DFT results

crystal	theory	Rh-C bond length in the transition state (breaking bond) [angstrom]	imaginary frequency of the transition state (magnitude, rigid slab) [cm^-1]	net charge on the adsorbate at the saddle point (Bader partitioning) [e]	zero-point energy correction to the forward activation energy [eV]
RhO(CH2CHCHCH2)(ads) → RhO(ads) + CH2CHCHCH2(ads) on Rh(100)	rev-vdW-DF2	2.95	114	-0.74	-0.04